Computed values

According to PET-OMat-S (machine-learned potential), trigonal GaAlAs$_2$ (space group P3m1) has an atomic volume of 23.7 Å^3/atom.
According to PBEsol, SiGe7 (space group P3m1) (-4.5% uniaxial strain along [0001]) has an atomic volume of 21.9 Å^3/atom.
At the PBEsol level, IrV2RuO6 (space group R3) shows an electronic density of states near the Fermi level (within about 0.2 eV) of 0.559 states/eV per atom, a spin polarization near the Fermi level of 99.98 % and a largest atomic spin magnetic moment of 1.191 Bohr magnetons.
At the LDA level, orthorhombic Sc$_3$Al$_2$N$_5$ (space group Immm) (+1.5% shear strain between [100] and [001]) shows a calculated lowest direct bandgap of 0.978 eV.
Experiment gives Mg0.5Zn0.5O (alloy) a band gap of 4.5 eV (film, metastable solid solution). According to HSEsol, monoclinic MgZnO$_2$ (space group Cm) (at 12 GPa) has a calculated bandgap of 3.83 eV.
Experiment gives CaTiO3 (perovskite, Pnma) a shear modulus of 104 GPa (isotropic aggregate). At the PBE level, cubic CaTiO$_3$ (space group Pm-3m) shows a modulus of rigidity (Hill average) of 103.9 GPa, an E$_{Hill}$ of 260.4 GPa, an elastic tensor component C$_{11}$ of 332.6 GPa, an elastic tensor component C$_{12}$ of 97.57 GPa and an elastic tensor component C$_{44}$ of 95.71 GPa.
According to PBE, tetragonal Na$_3$VO$_4$ (space group I-42m) (on the lattice of Ag3VO4) has a directional harmonic mean hole mass ⟨1/m$_h$*⟩⁻¹ of 5.401 m0.
According to PBE, LiI (space group P63mc) (-2.25% biaxial strain in the (0001) plane, other dimensions held) has a directional harmonic mean hole mass ⟨1/m$_h$*⟩⁻¹ of 0.912 m0.
According to PBEsol, rhombohedral CaTi$_4$P$_6$O$_{24}$ (space group R-3) has a calculated bandgap of 2.93 eV.
According to r2SCAN, Sr2TlAsI2 (space group P-6m2) has an atomic volume of 38.3 Å^3/atom.
According to LDA, monoclinic TaW$_5$N$_6$ (space group C2/m) has an atomic volume of 9.9 Å^3/atom.
According to bond-order (force field), wurtzite GaAs (space group P63mc) (-0.75% uniaxial strain along [0001]) has a lowest Γ-point phonon frequency excluding acoustic modes (imaginary reported as negative) of 93.53 1/cm.
According to PBE, orthorhombic Pb$_2$CaFeO$_4$ (space group Pmmm) has an electronic density of states near the Fermi level (within about 0.2 eV) of 0.258 states/eV per atom, a spin polarization near the Fermi level of -52.79 % and a largest atomic spin magnetic moment of 2.868 Bohr magnetons.
At the PBE level, rhombohedral In$_2$NP (space group R3m) shows an atomic volume of 21.0 Å^3/atom.
At the PBE level, monoclinic InAlSb$_2$ (space group Cm) (+1% biaxial strain in the (100) plane) shows a calculated bandgap of 0.00 eV.
At the rVV10 level, trigonal B$_2$NP (space group P-3m1) shows an atomic volume of 10.9 Å^3/atom.